Calculated properties

r2SCANh run on Bi4Ta2O11 (P-1) finished: volume = 14.5 Å³/atom
DFT (r2SCAN) run on LiTi4N5 (C2/m) finished: density = 4.78 g/cm³, energy above competing phases = 8 meV/atom, cohesive energy = 6.21 eV/atom, states at Fermi level = 0.29 per eV per atom
r2SCAN+rVV10, harmonic run on KAg2SbS4 (I-42m) finished: lowest optical phonon at Γ (negative if imaginary) by r2SCAN = -11 cm⁻¹, highest phonon at Γ without the LO shift by r2SCAN = 379 cm⁻¹, lowest phonon among the waves that double the cell (negative if imaginary) by r2SCAN = 19 cm⁻¹, most imaginary phonon (negative, or 0 if there is none) by r2SCAN = -11 cm⁻¹, top of the phonon spectrum by r2SCAN = 392 cm⁻¹
DFT (r2SCAN) run on TiTa3B4 (Pmm2) finished: volume = 11.0 Å³/atom
r2SCAN+U run on SnV6O12 (R-3) finished: energy of formation = -2.37 eV/atom
DD-r2SCANH with spin-orbit coupling run on CuPt-ordered GaAlAs2 (R3m) finished: excess of the least direct gap over the band gap by DD-r2SCANH = 0.00 eV
a fit to the RPA's screening (on r2SCAN's bands) run on CsPaO3 (Pm-3m) finished: inverse range of the screening = 1.38 Å⁻¹
r2SCAN with the gap of HSE06, with independent particles run on Ba2ZnSi2O7 (C2/c) finished: film's extinction coefficient k at 532 nm = 0.00, film's refractive index n at 532 nm = 1.72
phonons alone in r2SCAN, at 300 K run on TbAl2Ge2 (P-3m1) finished: mean free path of electrons at 300 K in r2SCAN, with any correction for spin-orbit coupling = 9.8 nm, phonon-limited resistivity at 300 K in r2SCAN, with any correction for spin-orbit coupling = 18.39 μΩ cm
DFT (r2SCAN) run on Ag2MgGeTe4 (I-4) finished: electronic permittivity by r2SCAN = 9.90
r2SCAN+rVV10 run on In4Sb3As (P-43m) (remark: without scattering by electrons) finished: lattice thermal conductivity along a at 300 K by the Boltzmann equation in r2SCAN = 11.31 W/(m K), lattice thermal conductivity along b at 300 K by the Boltzmann equation in r2SCAN = 11.31 W/(m K), lattice thermal conductivity along c at 300 K by the Boltzmann equation in r2SCAN = 11.31 W/(m K), mean lattice thermal conductivity with one isotope of each element at 300 K by the Boltzmann equation in r2SCAN = 11.34 W/(m K), lattice thermal conductivity in its best direction at 300 K by the Boltzmann equation in r2SCAN = 11.31 W/(m K)
hybrid DFT (HSE06) run on KAsO3 (P-1) finished: calculated band gap = 5.36 eV